DFT results

HISS run on tetragonal AsB₄P₂Sb (P4̄m2) finished: theoretical Eg (direct) = 1.785 eV, hole effective mass (harmonic mean over directions) = 0.248 mₑ, Hill shear modulus = 147.7 GPa, modulus of elasticity (Hill average) = 336.5 GPa, C11 = 369.0 GPa, C12 = 21.43 GPa